compound  symmetry  theory  E_rel (reference: R3m ordering, 33% unlike pairs) [meV per atom]
KBiSSe  Cm  DFT-PBEsol  4.491
KBiSTe  P21/m  DFT-HSE06  9.016